Simulation summary

- orthorhombic HfW (No. 65): DFT (PBE) V/N 18.4 Å³/atom
- rhombohedral B6As (No. 166), Te dopant on an As site, 1 out of 4: DFT (LDA) (remark: doubtful) net μ_spin per cell 0.200 Bohr magnetons, maximum atom-resolved spin moment 0.064 Bohr magnetons
- LaAgOS (P4/nmm), (100) surface, 16.4 Å film: DFT (PBE) valence band maximum below the vacuum level 4.01 eV
- rhombohedral ordered Sc0.75In0.25N (No. 166), neutral missing In atom, 32-atom supercell: DFT (PBE) (remark: doubtful) net μ_spin per cell 0.329 Bohr magnetons, maximum atom-resolved spin moment 0.036 Bohr magnetons
- rock salt SnTe(001) surface (No. 225), t_film = 15.7 Å: revPBE E_vac − E_CBM 3.64 eV [lab value: SnTe (cubic, Fm-3m): electron affinity = 4.5 eV (298 K)]
- SbI3Cl8 (P-1), O substituting for Cl (site 2 of 4), 1 in 24: PBE+D3 (remark: doubtful: it includes the strain energy of another functional's geometry) substitution energy E_sub 1.24 eV
- hexagonal CoCu(11-20) surface (No. 187), t_film = 8.6 Å: PW91 net magnetization 0.79 μB per atom
- trigonal TaMoS2Se2 (No. 156): PBE+D3(BJ) (remark: doubtful) density of states within about 0.4 eV of the Fermi energy 0.352 states/eV per atom
- tetragonal CsK3Cl2I2 (No. 139): DFT (PBEsol) E_f -1.78 eV atom⁻¹
- tetragonal ordered InSb0.75As0.25 (No. 121): DFT (PBEsol) (remark: doubtful: the cell and its end members may not have kept one structure) formation energy referenced to the I-4m2 phases of InSb and InAs 5.163 meV atom⁻¹
- NaLiMo2O6 (R32): DFT (PBEsol) (remark: doubtful: the cell and its end members may not have kept one structure) formation energy referenced to the R-3c phases of NaMoO3 and LiMoO3 18.66 meV atom⁻¹
- LiPd2Cu (Fm-3m), (110) surface, 4.2 Å film: DFT (LDA) (remark: doubtful) density of states within about 0.2 eV of the Fermi energy 0.612 states/eV per atom
- orthorhombic In3SbAs2 (No. 36): DFT (PBEsol) V/N 30.2 Å³/atom
- rhombohedral LiFe6Ge4(10-11) surface (No. 166), t_film = 8.4 Å: DFT (PBEsol) (remark: not the ground state) mean NN distance 2.394 Å, extent of the slab's atomic coordinates along the surface normal 8.348 Å, min. internuclear distance 2.282 Å
- Ag2Ta8O21 (C2/m), neutral O vacancy (site 6 of 8), 31-atom cell: DFT (PBEsol) net μ_spin per cell 1.95 Bohr magnetons, maximum atom-resolved spin moment 0.446 Bohr magnetons
- monoclinic ordered Sn0.2Ge0.4Si0.4 (No. 8), neutral missing Si atom (next to 3 Ge and 1 Si), 30-atom cell, chemical potentials of the pure elements: DFT (PBEsol) defect formation enthalpy ΔHf 1.89 eV